First-principles data

Li6VCl8 Suzuki phase was studied in r²SCAN, where its enthalpy of formation equals -2.01 eV/atom.
Within rSCAN, monoclinic Ag3Cr3Se2STe3 (Cm) (remark: doubtful: it includes the strain energy of another functional's geometry) is found to have an enthalpy of formation of -0.39 eV/atom.
orthorhombic RhCo (Pmmn) was studied in DFT-LDA, where its enthalpy of formation equals 0.08 eV/atom.
hexagonal YCo3NiB (P6/mmm) was studied in GGA-PBEsol, where its enthalpy of formation equals -0.36 eV/atom.